r2SCAN+rVV10 run on Si(100)-(2×1), with one F on each dimer atom, etch step (*Ge)2SiF2 → the surface without it + SiF2(g) (SiF2 leaving; once the site has reacted with 1 F2; Ge in place of two of the site's Si neighbours), 1.18 nm² cell (remark: this method missed its lab check on barriers; a higher saddle may lie on the way; the saddle covers only part of the step) finished: kinetic barrier = 2.65 eV, E_TS − E_products(ads) = 0.21 eV, maximum energy climb along the path through desorption, from any state to a later one = 2.97 eV
harmonic transition-state theory on RPBE//rev-vdW-DF2 run on reaction Ta(N(CH3)2)3(NH2)* → Ta(N(CH3)2)2(NH2)* + N(CH3)2* on N-terminated ε-TaN(10-11) finished: lg(k_fwd/s⁻¹) at 200 °C = 10.4, lg(k_fwd/s⁻¹) at 300 °C = 11.1, lg(k_fwd/s⁻¹) at 400 °C = 11.5, log10 of the site-normalized backward rate constant in s⁻¹ at unit coverages, 300 °C = -0.5
CCSD(T)//ωB97X-D3(BJ) run on ion-pair production in the gas phase (e + SeOF3 → SeOF2⁺ + F⁻ + e) (remark: not checked against measurements) finished: 0 K thermochemical limit for the reaction = 9.37 eV
a collision-limit estimate on ωB97M-V//PBE0-D3(BJ) run on the gas-phase reaction Si(NH2)3(NMe2) → Si(NH2)2(NMe2) + NH2 (remark: not checked against measurements) finished: log10 of the upper limit to the high-pressure-limit rate constant (s⁻¹) at 200 °C = -33.0, log10 of the upper limit to the high-pressure-limit rate constant (s⁻¹) at 300 °C = -23.8, log10 of the upper limit to the high-pressure-limit rate constant (s⁻¹) at 400 °C = -17.4
B3LYP-D4/C-PCM run on first intermediate in the aqueous oxidation of the Si-Si bond of SiH(SiH3)F-SiH3 (a cluster model of silicon) by HO2⁻, 3 further explicit waters, etchant at 1 mol/L, multistep oxidation; at this point: adduct finished: length of the Si–Si bond to the leaving group = 2.354 angstrom, new-bond length d(Si–O) = 2.086 angstrom, new bond–leaving group bond angle = 88 °
r2SCAN+rVV10//rev-vdW-DF2 run on an adlayer of atomic I on Pt(111), 1.29 nm² cell finished: adsorbate formation energy averaged over the layer, 5.4 nm⁻², with the chemical potential set by I2(g) = -1.78 eV, adsorbate formation energy averaged over the layer, 6.2 nm⁻², with the chemical potential set by I2(g) = -1.66 eV, adsorbate formation energy averaged over the layer, 7.0 nm⁻², with the chemical potential set by I2(g) = -1.59 eV
harmonic transition-state theory on rev-vdW-DF2 run on loss of H from the side group of cyclo[C(C(C)(CH3))CCHC(CH3)(O)CHCH]* to the surface, giving cyclo[C(C(C)(CH2))CCHC(CH3)(O)CHCH]* + H*, on Ru(10-11) (remark: this method missed its lab check on barriers) finished: lg(k_fwd/s⁻¹) at 200 °C = 8.4, lg(k_fwd/s⁻¹) at 300 °C = 9.1, lg(k_fwd/s⁻¹) at 400 °C = 9.6, log10 of the site-normalized backward rate constant in s⁻¹ at unit coverages, 300 °C = 6.1
GGA-PBEsol run on Hf0.5Zr0.5O2:Sc (12.5 cat%) in the monoclinic P21/c phase with compensating V_O on 3.12% of sites, epitaxially strained to the (001) plane of the polar phase at +2% biaxial strain, in its own lowest-energy orientation, single Hf14Zr14Sc4O62 SQS (remark: not checked against measurements) finished: computed energy band gap (counting any defect levels) = 3.46 eV
B2GP-PLYP-D3(BJ)//ωB97X-D3(BJ) run on gaseous NbO(NH2)2, name: diamidooxoniobium (remark: not checked against measurements) finished: IP_vert = 7.17 eV, adiabatic ionization energy = 6.90 eV, E(neutral) − E(anion) with both at the neutral equilibrium geometry = 0.53 eV, adiabatic electron affinity EA_ad = 0.64 eV, VDE (anion) = 0.61 eV
B2GP-PLYP-D3(BJ)//ωB97X-D3(BJ) run on dissociative ionization of gaseous IrH2Cl2 into IrH2Cl + Cl⁺ + 2 e⁻ by electron impact (remark: not checked against measurements) finished: 0 K thermochemical limit for the reaction = 16.29 eV
PBEsol ΔSCF on r2SCAN+rVV10 geometries run on clean (001) face of HfO2 in the monoclinic phase, F atom (in F5W; bonded to W, and to 2 Hf of the surface) of reacted WF6 (split into F5OW (with O from the slab, on Hf) and F (on Hf)), at a coverage of 0.95/nm² (remark: not checked against measurements; the surface is metastable, as it has a lower form; other products may be lower) finished: ΔBE(F 1s) vs. F bonded to W in WF6(g) = -0.96 eV
r²SCAN run on amorphous InGaZnO4 with a low mass density of 5.53 g cm⁻³, O atom (bonded to 2 In and 2 Ga at 1.90 to 2.26 Å), melt-quench model no. 8, without defects (remark: such values missed their lab check; a learned potential made the glass) finished: ¹⁷O C_Q = 2.23 MHz, asymmetry η_Q of the quadrupole coupling tensor = 0.38
GGA-PBEsol run on Σ17 (410)[001] symmetric tilt boundary of a rock-salt MgO bicrystal (remark: not checked against measurements) finished: grain boundary energy per unit area = 1.635 J/m2
r2SCAN with HSE06 band edges run on α-silicon nitride in No. 159, Y_Si center, substitutional on Wyckoff letter c (multiplicity 6), nitrogen coordination number 4, mean neighbour distance 1.74 Å (remark: less sure for a partly filled d or f shell; the host's gap may be too narrow; this method missed its lab check) finished: (0/-1) acceptor level above the valence band = 1.78 eV, (0/-1) acceptor level below the conduction band = 4.35 eV
r²SCAN run on 4H-silicon carbide, N_i center, lowest-energy configuration for each charge state (remark: not checked against measurements) finished: lowest of the three principal elastic dipole components, charge +1, Fermi level pinned to the VBM (positive = lattice dilation) = 7.5 eV, intermediate principal component of the defect elastic dipole in charge state +1, Fermi energy at the valence-band maximum, positive for a defect that expands the host = 9.7 eV, maximum eigenvalue of the elastic dipole tensor P_ij for q = +1 and E_F = E_VBM (positive = expansive) = 27.8 eV
optB88-vdW//rev-vdW-DF2 run on HN(CH3)2* on Ir(111) (remark: the same calculation in rev-vdW-DF2 missed its lab check on binding energies) finished: ΔG of adsorption at 200 °C and a pressure of 10 Pa, harmonic adsorbate model = -0.23 eV, ΔG of adsorption at 300 °C and a pressure of 10 Pa, harmonic adsorbate model = 0.03 eV, ΔG of adsorption at 400 °C and a pressure of 10 Pa, harmonic adsorbate model = 0.29 eV